Simulation summary

In6P5As (Cm) / DFT (PBE) / formation energy per atom -0.13 eV/atom
Cd₂PbS₂Se (P3m1, trigonal) / DFT (PBEsol) / formation energy per atom -0.48 eV/atom
TiZr₂C₃ (P3̄m1, trigonal) / optB88-vdW (remark: doubtful: it includes the strain energy of another functional's geometry) / formation energy per atom -1.01 eV/atom
ordered Ge₀.₇₅Si₀.₂₅ (Cm, monoclinic) / DFT-LDA (remark: doubtful: it includes the strain energy of another functional's geometry) / formation energy per atom 0.01 eV/atom
NbAuNa₂O₄ (P6̄m2, hexagonal) / DFT (PBEsol) (remark: doubtful: it includes the strain energy of another functional's geometry) / formation energy per atom -1.46 eV/atom
ordered AlP₀.₆As₀.₄ (R3m, rhombohedral) / DFT (PBEsol) / formation energy per atom -0.51 eV/atom
NaCl-type SnSb / r2SCAN meta-GGA / formation energy per atom 0.03 eV/atom
Hf₂LaKO₆ (P4/mmm, tetragonal) / r2SCAN meta-GGA / formation energy per atom -3.65 eV/atom
V₄TiZrSi₁₂ (P2, monoclinic) / vdW-DF-cx (remark: doubtful: it includes the strain energy of another functional's geometry) / formation energy per atom -0.53 eV/atom
YScInN3 (P3m1) / DFT (PBEsol) / formation energy per atom -1.21 eV/atom
Ti₂SiGeO₈ (Imm2, orthorhombic) / LAK / formation energy per atom -2.83 eV/atom
TaNbCN (P3m1) / DFT (PBEsol) / formation energy per atom -0.43 eV/atom
HfN (P6₃mc, hexagonal) / revPBE / formation energy per atom -1.32 eV/atom; vs measured: HfN (cubic, Fm-3m): formation enthalpy -373.6 kJ/mol (298 K)
Ir₂CoSi₆ (P3̄m1, trigonal) / DFT (PBEsol) / formation energy per atom -0.55 eV/atom
Ti₂ZrHfSi₈ (Amm2, orthorhombic) / PET-OMat-S (machine-learned potential) / formation energy per atom -0.57 eV/atom
InNaSi₂O₆ (C2/c, monoclinic) / DFT (PBEsol) / formation energy per atom -2.41 eV/atom
PtSiCSn (R3m, rhombohedral) / rev-vdW-DF2 / formation energy per atom 0.16 eV/atom
PbNbSi₂Ge₄ (Pm, monoclinic) / r2SCAN meta-GGA (remark: doubtful: it includes the strain energy of another functional's geometry) / formation energy per atom 0.23 eV/atom
TaLaBa₂O₆ (C2/m, monoclinic) / DFT (PBE) / formation energy per atom -3.07 eV/atom
MoSeTe (P3m1, trigonal) / rev-vdW-DF2 / formation energy per atom -0.44 eV/atom
Cd₂SO (P4/mmm, tetragonal) / DFT (PBE) (remark: doubtful: it includes the strain energy of another functional's geometry) / formation energy per atom -0.59 eV/atom
Mg2SbBr (P-6m2) / DFT (PBEsol) / formation energy per atom -0.69 eV/atom
Sn₃Ge₂C (Imm2, orthorhombic) / DFT (PBEsol) / formation energy per atom 0.37 eV/atom
Sn₂LaLiO₆ (I4̄2m, tetragonal) / SevenNet-l3i5 (machine-learned potential) / formation energy per atom -2.06 eV/atom
Cd3Mn2O5 (P-1) / PBE+U / formation energy per atom -1.58 eV/atom
rhombohedral AlLaO₃ / DFT-LDA (remark: doubtful: it includes the strain energy of another functional's geometry) / formation energy per atom -3.71 eV/atom; vs measured: formation enthalpy -1801.6 kJ/mol (perovskite, 298 K)
SnPb₆AlZr₁₀ (P3̄1m, trigonal) / SevenNet-l3i5 (machine-learned potential) / formation energy per atom -0.35 eV/atom
CdFeSe2 (Cm) / DFT (PBEsol) / formation energy per atom -0.21 eV/atom
Co₂W (P3̄m1, trigonal) / DFT (PBE) (remark: doubtful: it includes the strain energy of another functional's geometry) / formation energy per atom 0.30 eV/atom
SbB₃N₄ (Pmm2, orthorhombic) / rev-vdW-DF2 / formation energy per atom -0.09 eV/atom
NbHfCo₄Si₄ (Cmmm, orthorhombic) / DFT (PBE) / formation energy per atom -0.66 eV/atom
MoHfSe₄, sheet / PET-OMAD-S (machine-learned potential) / formation energy per atom -0.86 eV/atom